Ge on Si's site next to Zn on Si's site in diamond cubic Si in Fd-3m (charge 0, spin 1, about Cs symmetry, nucleus: Si with 4 Si at 2.36 Å, 3.83 Å from the atom with the most spin, mean of 2 alike) was studied in DFT-HSE06 (remark: the ground state is unsure; the isotropic part lacks core polarization), where its ²⁹Si isotropic hf coupling (Axx + Ayy + Azz)/3 equals -6.41 MHz and its ²⁹Si anisotropic HFCC A_aniso (A∥ = A_iso + 2A_aniso) equals -2.46 MHz.
C-site N adjacent to a missing Si atom in 4H-SiC (4H polytype, charge -2, spin 1/2, on the hexagonal site of C and the quasi-cubic site of Si, about C1 symmetry, nucleus: Si with 4 C at 1.83 to 1.90 Å, 1.83 Å from the atom with the most spin, the higher in isotropic coupling's size of 2 such) was studied in r²SCAN on HSE06 geometries (remark: the isotropic part lacks core polarization), where its ²⁹Si isotropic hf coupling (Axx + Ayy + Azz)/3 equals 31.8 MHz and its ²⁹Si anisotropic HFCC A_aniso (A∥ = A_iso + 2A_aniso) equals 0.55 MHz.